Simulation summary

[r2SCAN meta-GGA] sapphire (Al2O3), magnesium–carbon defect pair (Mg_{Al}–C_{Al}), charge 0, C1 symmetry, local vibrational mode: the 3rd highest of 3, mostly of atoms other than the defect's C (remark: its lab check passed, but had no case like this): harmonic wavenumber = 1051 cm-1